DFT results

PbSnO2Te [I4mm, No. 107] / LDA / density of electronic states g(E) within roughly 0.2 eV on either side of the Fermi level 0.302 states/eV per atom
Zr3Au [Pm-3n], on the lattice of Ta3Au / r2SCAN / density of electronic states g(E) within roughly 0.2 eV on either side of the Fermi level 0.799 states/eV per atom
CoAl [R-3m, No. 166] / PBE / density of electronic states g(E) within roughly 0.2 eV on either side of the Fermi level 0.869 states/eV per atom / Fermi-surface average of vF 3.532 10⁵ m/s / degree of spin polarisation around EF -30.53 % / max. atomic spin moment ms 0.686 μB
PtPdTe2Se2 [Pm] / PBE / density of electronic states g(E) within roughly 0.2 eV on either side of the Fermi level 0.413 states/eV per atom
Sn2PbSi [Pmm2, No. 25], +2.25% uniaxial deformation along [010] / PBE+D3 / density of electronic states g(E) within roughly 0.2 eV on either side of the Fermi level 0.098 states/eV per atom
MgIn3 [I4/mmm, No. 139] / PBEsol / density of electronic states g(E) within roughly 0.2 eV on either side of the Fermi level 0.436 states/eV per atom / Fermi-surface average of vF 12.15 10⁵ m/s
AgB3P3 [Pm] / LDA / density of electronic states g(E) within roughly 0.2 eV on either side of the Fermi level 0.160 states/eV per atom
TaNbCN [P4/mmm, No. 123], (100) in-plane biaxial strain of -2.4% / PBEsol / density of electronic states g(E) within roughly 0.2 eV on either side of the Fermi level 0.383 states/eV per atom / Fermi-surface average of vF 8.873 10⁵ m/s / total energy per atom referenced to zero strain 25.92 meV per atom / direction-averaged in-plane stress σip (positive for tension) -16.14 GPa
TiTaNb2 [Pmmm, No. 47], cell parameters taken from TiTaW2 / LDA / density of electronic states g(E) within roughly 0.2 eV on either side of the Fermi level 1.452 states/eV per atom / Fermi-surface average of vF 4.507 10⁵ m/s
RuWCN [P3m1, No. 156] / PBEsol / density of electronic states g(E) within roughly 0.2 eV on either side of the Fermi level 0.484 states/eV per atom
ordered Ta0.5Nb0.5O2 [Cmmm, No. 65], external pressure of 10 GPa / AM05+U / density of electronic states g(E) within roughly 0.2 eV on either side of the Fermi level 0.455 states/eV per atom
FeB-type HfSi, shear strain of +3% between the [010] and [100] directions / PBEsol / density of electronic states g(E) within roughly 0.2 eV on either side of the Fermi level 0.219 states/eV per atom
CaCo2Ge2 [I4/mmm], on the lattice of CaPd2Ge2 / PBEsol / density of electronic states g(E) within roughly 0.2 eV on either side of the Fermi level 0.667 states/eV per atom / degree of spin polarisation around EF 7.76 % / max. atomic spin moment ms 0.536 μB / orientationally averaged unscreened plasma frequency 3.965 eV / Drude plasma frequency for light polarized in the basal plane 4.048 eV / ωp ∥ c 3.792 eV
Ba2Bi2Te5 [P-3m1, No. 164] / r²SCAN+rVV10 / density of electronic states g(E) within roughly 0.2 eV on either side of the Fermi level 1.085 states/eV per atom
HfTaVTe6 [P3m1, No. 156] / LDA / density of electronic states g(E) within roughly 0.2 eV on either side of the Fermi level 0.638 states/eV per atom / degree of spin polarisation around EF 6.59 % / max. atomic spin moment ms 0.780 μB
HfMoSe4, isolated sheet / r2SCAN / density of electronic states g(E) within roughly 0.2 eV on either side of the Fermi level 0.486 states/eV per atom